First-principles data

Formula  System  Method  Remark  Result
reaction Si(CH3)2(N(C(CH3)(NCH3))(CH3))* → Si(CH3)(N(C(CH3)(NCH3))(CH3))* + CH3* on Ru(0001)  -  harmonic transition-state theory on r2SCAN+rVV10//rev-vdW-DF2  the same calculation in rev-vdW-DF2 missed its lab check on barriers  log10 of the rate constant of the forward reaction in s⁻¹ at 200 °C 9.0; log10 of the rate constant of the forward reaction in s⁻¹ at 300 °C 9.7; log10 of the rate constant of the forward reaction in s⁻¹ at 400 °C 10.3; log10 of the reverse rate constant in s⁻¹ at 300 °C, per site at unit coverages 3.5
CH4* dissociation to CH3* + H* on the Al3Sc(111) surface exposing both Al and Sc  -  harmonic transition-state theory on optB88-vdW//rev-vdW-DF2  the same calculation in rev-vdW-DF2 missed its lab check on barriers  log10 of the rate constant of the forward reaction in s⁻¹ at 200 °C -1.1; log10 of the rate constant of the forward reaction in s⁻¹ at 300 °C 1.1; log10 of the rate constant of the forward reaction in s⁻¹ at 400 °C 2.7; log10 of the reverse rate constant in s⁻¹ at 300 °C, per site at unit coverages 2.7; log₁₀ of the surface reaction probability per collision from the gas phase at 300 °C -10.3
formation of N(CH3)2* and SiBr* from SiBrN(CH3)2* on (10-11)-oriented hexagonal MoSi2 with a terminating Si layer  -  harmonic transition-state theory on RPBE//rev-vdW-DF2  the saddle has no imaginary mode on a rigid slab; the surface itself rearranges  log10 of the rate constant of the forward reaction in s⁻¹ at 200 °C 9.7; log10 of the rate constant of the forward reaction in s⁻¹ at 300 °C 10.3; log10 of the rate constant of the forward reaction in s⁻¹ at 400 °C 10.7; log10 of the reverse rate constant in s⁻¹ at 300 °C, per site at unit coverages 7.3
the reaction CH3CH2OH* → CH2CH2OH* + H* on Mo(110) precovered with 5.3 Br per nm²  1.12 nm² cell  harmonic transition-state theory on RPBE//rev-vdW-DF2  the layer rearranges into a higher form than its reference, and a lower one may exist  log10 of the rate constant of the forward reaction in s⁻¹ at 200 °C -2.7; log10 of the rate constant of the forward reaction in s⁻¹ at 300 °C -0.2; log10 of the rate constant of the forward reaction in s⁻¹ at 400 °C 1.5; log10 of the reverse rate constant in s⁻¹ at 300 °C, per site at unit coverages 5.1
reaction Al(CH3)(Cp)* → Al(Cp)* + CH3* on Al-terminated θ-CuAl2(001)  -  harmonic transition-state theory on optB88-vdW//rev-vdW-DF2  the same calculation in rev-vdW-DF2 missed its lab check on barriers; a bond is so stretched that an adsorbate may be little more than its pieces; the barrier may be far too high, as the path may not begin at the reactant's lowest pose; the path may not begin at the reactant's pose  log10 of the rate constant of the forward reaction in s⁻¹ at 200 °C 7.4; log10 of the rate constant of the forward reaction in s⁻¹ at 300 °C 8.6; log10 of the rate constant of the forward reaction in s⁻¹ at 400 °C 9.4
AlI3* + CoCl2* → AlClI3* + CoCl* step on the (110) surface of CoAl with mixed Al/Co termination  -  harmonic transition-state theory on r2SCAN+rVV10//rev-vdW-DF2  the same calculation in rev-vdW-DF2 missed its lab check on barriers; an adsorbate has partly split; the energy of spin polarization is rev-vdW-DF2's; close to its periodic image, so may depend on the cell's size; may be too high, as its change with spin is borrowed; only an estimate, as no saddle converged; the slab's lower magnetic state isn't used  log10 of the forward rate coefficient in s⁻¹ per surface site at 200 °C, for unit coverages of the reactants 5.2; log10 of the forward rate coefficient in s⁻¹ per surface site at 300 °C, for unit coverages of the reactants 6.7; log10 of the forward rate coefficient in s⁻¹ per surface site at 400 °C, for unit coverages of the reactants 7.7
reaction chain-C6* → 2 CCC* on Si-terminated C54-TiSi2(111)  chain-C6: a chain of bare carbon atoms  harmonic transition-state theory on rev-vdW-DF2  this method missed its lab check on barriers; the surface itself rearranges; a much lower path may exist  log10 of the rate constant of the forward reaction in s⁻¹ at 200 °C -3.6; log10 of the rate constant of the forward reaction in s⁻¹ at 300 °C -0.5; log10 of the rate constant of the forward reaction in s⁻¹ at 400 °C 1.7; log10 of the reverse rate constant in s⁻¹ at 300 °C, per site at unit coverages -1.2
formation of ring-opened BBB* from cyclo[BBB]* on rhodium (211)  -  harmonic transition-state theory on optB88-vdW//rev-vdW-DF2  the same calculation in rev-vdW-DF2 missed its lab check on barriers; the saddle has no imaginary mode on a rigid slab; the barrier may be too low, as DFT didn't follow the whole path  log10 of the rate constant of the forward reaction in s⁻¹ at 200 °C 12.6; log10 of the rate constant of the forward reaction in s⁻¹ at 300 °C 12.7; log10 of the rate constant of the forward reaction in s⁻¹ at 400 °C 12.8
SiClCH2CHCH2* → CH2CHCH2* + SiCl* reaction on silicon-terminated MnP-type RhSi(011) (axes b < a < c)  -  harmonic transition-state theory on RPBE//rev-vdW-DF2  -  log10 of the rate constant of the forward reaction in s⁻¹ at 200 °C 9.7; log10 of the rate constant of the forward reaction in s⁻¹ at 300 °C 10.5; log10 of the rate constant of the forward reaction in s⁻¹ at 400 °C 11.0; log10 of the reverse rate constant in s⁻¹ at 300 °C, per site at unit coverages 7.2
CH3CH(CH3)CH3* dissociation to CH3CH(CH2)CH3* + H* on the IrAl(110) surface exposing both Al and Ir  -  harmonic transition-state theory on RPBE//rev-vdW-DF2  the reactant is unbound in this method, so this means little  log10 of the rate constant of the forward reaction in s⁻¹ at 200 °C 4.2; log10 of the rate constant of the forward reaction in s⁻¹ at 300 °C 5.7; log10 of the rate constant of the forward reaction in s⁻¹ at 400 °C 6.7
elementary step SiHI* → SiH* + I* on the Si-terminated (011) surface of PtSi (axes b < a < c)  -  harmonic transition-state theory on optB88-vdW//rev-vdW-DF2  the same calculation in rev-vdW-DF2 missed its lab check on barriers  log10 of the rate constant of the forward reaction in s⁻¹ at 200 °C 10.3; log10 of the rate constant of the forward reaction in s⁻¹ at 300 °C 10.7; log10 of the rate constant of the forward reaction in s⁻¹ at 400 °C 11.0; log10 of the reverse rate constant in s⁻¹ at 300 °C, per site at unit coverages 7.5
scission of surface-bound SiF(CH3)3 into surface-bound SiF(CH3)2 and CH3 on Ir(111)  -  harmonic transition-state theory on RPBE//rev-vdW-DF2  the reactant is unbound in this method, so this means little  log10 of the rate constant of the forward reaction in s⁻¹ at 200 °C -4.0; log10 of the rate constant of the forward reaction in s⁻¹ at 300 °C -1.4; log10 of the rate constant of the forward reaction in s⁻¹ at 400 °C 0.4
the reaction SiCl3CH2CHCH2* → SiCl2CH2CHCH2* + Cl* on Co/Si-terminated CoSi(100)  -  harmonic transition-state theory on r2SCAN+rVV10//rev-vdW-DF2  the same calculation in rev-vdW-DF2 missed its lab check on barriers; an adsorbed state has a lower form, perhaps behind a barrier; DFT didn't follow the whole path; the slab's lower magnetic state isn't used  log10 of the rate constant of the forward reaction in s⁻¹ at 200 °C 9.2; log10 of the rate constant of the forward reaction in s⁻¹ at 300 °C 9.7; log10 of the rate constant of the forward reaction in s⁻¹ at 400 °C 10.1
the reaction TiCl3* → TiCl2* + Cl* on Al-terminated Al3Ti(110)  -  harmonic transition-state theory on optB88-vdW//rev-vdW-DF2  the same calculation in rev-vdW-DF2 missed its lab check on barriers  log10 of the rate constant of the forward reaction in s⁻¹ at 200 °C 9.0; log10 of the rate constant of the forward reaction in s⁻¹ at 300 °C 9.7; log10 of the rate constant of the forward reaction in s⁻¹ at 400 °C 10.2; log10 of the reverse rate constant in s⁻¹ at 300 °C, per site at unit coverages 11.7
C2H5* dissociation to CH3CH* + H* on the RhAl(110) surface exposing both Al and Rh  -  harmonic transition-state theory on optB88-vdW//rev-vdW-DF2  the same calculation in rev-vdW-DF2 missed its lab check on barriers  log10 of the rate constant of the forward reaction in s⁻¹ at 200 °C 6.5; log10 of the rate constant of the forward reaction in s⁻¹ at 300 °C 7.6; log10 of the rate constant of the forward reaction in s⁻¹ at 400 °C 8.3; log10 of the reverse rate constant in s⁻¹ at 300 °C, per site at unit coverages 9.0
*Mo(NH3)Br3 → *Mo(HBr)(NH2)Br2 on β-Mo2N(001) (Mo/N termination)  -  harmonic transition-state theory on optB88-vdW//rev-vdW-DF2  the same calculation in rev-vdW-DF2 missed its lab check on barriers; the barrier may be far too high, as the path may not begin at the reactant's lowest pose; only an estimate, as no saddle converged  log10 of the rate constant of the forward reaction in s⁻¹ at 200 °C -1.5; log10 of the rate constant of the forward reaction in s⁻¹ at 300 °C 1.2; log10 of the rate constant of the forward reaction in s⁻¹ at 400 °C 3.2; log10 kr (s⁻¹) for the reverse reaction at 300 °C 11.5
CH3CH2CH3* → CH3CHCH3* + H* on the Si-terminated NiSi2(111) surface  -  harmonic transition-state theory on optB88-vdW//rev-vdW-DF2  the same calculation in rev-vdW-DF2 missed its lab check on barriers  log10 of the rate constant of the forward reaction in s⁻¹ at 200 °C -3.1; log10 of the rate constant of the forward reaction in s⁻¹ at 300 °C -0.5; log10 of the rate constant of the forward reaction in s⁻¹ at 400 °C 1.4; log10 of the reverse rate constant in s⁻¹ at 300 °C, per site at unit coverages -3.1; log₁₀ of the surface reaction probability per collision from the gas phase at 300 °C -12.7
elementary step H2* + F* → HF* + H* on Ti5Si3(0001) with mixed Si/Ti termination  -  harmonic transition-state theory on optB88-vdW//rev-vdW-DF2  the same calculation in rev-vdW-DF2 missed its lab check on barriers; the program warned about an electronic state; a much lower path may exist  log10 of the forward rate coefficient in s⁻¹ per surface site at 200 °C, for unit coverages of the reactants -17.2; log10 of the forward rate coefficient in s⁻¹ per surface site at 300 °C, for unit coverages of the reactants -12.1; log10 of the forward rate coefficient in s⁻¹ per surface site at 400 °C, for unit coverages of the reactants -8.4; log10 of the reverse rate constant in s⁻¹ at 300 °C, per site at unit coverages -1.8
the reaction Ru(tmm)(CO)3* → Ru(CO)3* + tmm* on Ru/Si-terminated CsCl-type RuSi(110)  tmm: trimethylenemethane  harmonic transition-state theory on r2SCAN+rVV10//rev-vdW-DF2  the same calculation in rev-vdW-DF2 missed its lab check on barriers; the saddle is mainly another motion than the bond's breaking  log10 of the rate constant of the forward reaction in s⁻¹ at 200 °C -2.6; log10 of the rate constant of the forward reaction in s⁻¹ at 300 °C -0.1; log10 of the rate constant of the forward reaction in s⁻¹ at 400 °C 1.7; log10 of the reverse rate constant in s⁻¹ at 300 °C, per site at unit coverages -17.1; log₁₀ of the surface reaction probability per collision from the gas phase at 300 °C -11.6
reaction Ru(EtCp)* → Ru(cyclo[C(CHCH3)CHCHCHCH])* + H* on Al-terminated RuAl(100)  -  harmonic transition-state theory on optB88-vdW//rev-vdW-DF2  the same calculation in rev-vdW-DF2 missed its lab check on barriers  log10 of the rate constant of the forward reaction in s⁻¹ at 200 °C 1.9; log10 of the rate constant of the forward reaction in s⁻¹ at 300 °C 3.8; log10 of the rate constant of the forward reaction in s⁻¹ at 400 °C 5.2; log10 of the reverse rate constant in s⁻¹ at 300 °C, per site at unit coverages 8.1
*CH3NCH → *CH3N + *CH on the Si-terminated (10-12) facet of NbSi2  -  harmonic transition-state theory on RPBE//rev-vdW-DF2  -  log10 of the rate constant of the forward reaction in s⁻¹ at 200 °C 6.2; log10 of the rate constant of the forward reaction in s⁻¹ at 300 °C 7.5; log10 of the rate constant of the forward reaction in s⁻¹ at 400 °C 8.4; log10 of the reverse rate constant in s⁻¹ at 300 °C, per site at unit coverages -1.3